{"formula": "low-density amorphous InGaZnO4 (4.75 g/cm³)", "case": "mean spectrum of 32 random O atoms, defect-free model, absolute energies fixed by the experimental peak of ZnO, 1 eV broadening applied", "xc": "LAK with a full core hole on r2SCAN geometries", "remark": "not checked against measurements; a learned potential made the glass", "O K-edge peak absorption cross section (single peak) [Mb]": 0.91}
{"formula": "α-quartz SiO2(10-10) with 7.6 vicinal silanols per nm²", "case": "etch step (*O)3SiF + HF(g) + H2O(g) → (*O)2SiF2 + *OH + H2O(g) (HF breaking the Si-O back bond, with H2O as the proton's relay), 1.31 nm^2 surface supercell", "xc": "rev-vdW-DF2//r2SCAN+rVV10", "remark": "not checked against measurements; a better way to the gas may need less; the reference surface relaxed to a lower form", "E_des of the gaseous product [eV]": 0.46}